formula & space group & method & energy of formation [eV/atom] \\
\hline
HfRu3Ga2 & P-3m1 & DFT-r2SCAN & -0.58 \\
Ba4LaO4N & I4 & DFT-r2SCAN & -2.48 \\
SmNiGa & Pnma & DFT-r2SCAN & -0.62 \\
rhombohedral double perovskite Ba$_{2}$BiSbO$_{6}$ & - & DFT-r2SCAN & -2.24 \\
SrRuGe & P4/nmm & r2SCAN+rVV10 & -0.52 \\
Ba3SeO6 & C2/m & r2SCAN+rVV10 & -2.31 \\
Zn7Hf8SbF48 & P-1 & PBE0 & -3.37 \\
Cu2HgSnSe2S2 & C2 & DFT-HSE06 & -0.40 \\
Sc$_{2}$V$_{2}$O$_{7}$ & No. 12 & r2SCAN+U & -3.13 \\
Sr$_{4}$RhPt & No. 15 & DFT-r2SCAN & -0.45 \\
ZrFe$_{2}$Si$_{2}$ & No. 139 & DFT-r2SCAN & -0.56 \\
TlUF$_{6}$ & No. 225 & r2SCAN+rVV10 & -3.33 \\